* wurtzite AlN (P63mc), interstitial Pt, neutral: HSE06 distance between Pt and its nearest N neighbour 1.97 Å, bond-stretching force constant k between Pt and its nearest N neighbor 19.7 eV/Å², separation of platinum from its 2nd nearest neighbouring nitrogen atom 2.08 Å, radial Pt–N force constant kr (2nd closest neighbouring N atom) 12.8 eV/Å², distance between Pt and its nearest Al neighbour 2.19 Å, bond-stretching force constant k between Pt and its nearest Al neighbor 16.3 eV/Å²